First-principles data

crystal & system & functional & result \\
\hline
Si(100)-(2×1), with one F on each dimer atom & etch step (*Si)2(*SiF)Si• + HCl(g) → (*Si)2(*SiF)SiCl + H(g) (the dangling bond taking Cl from HCl), 1.18 nm² cell & r²SCAN+rVV10 & Si-Cl distance at the transition state (a bond that the reaction forms) 2.19 Å; scissile Cl–H bond length in the transition structure 1.71 angstrom; TS imag. freq. (lower limit) 675 cm-1 \\
α-quartz SiO2(10-10) with 7.6 vicinal silanols per nm² & etch step (*O)3Si(OH) + HCl(g) → (*O)3SiCl + H2O(g) (HCl replacing OH), periodic slab with a lateral area of 1.31 nm² & r²SCAN+rVV10 & Si-Cl distance at the transition state (a bond that the reaction forms) 2.21 Å; O-H distance at the transition state (a bond that the reaction forms) 0.98 Å; scissile Cl–H bond length in the transition structure 2.14 angstrom; scissile Si–O bond length in the transition structure 2.11 angstrom \\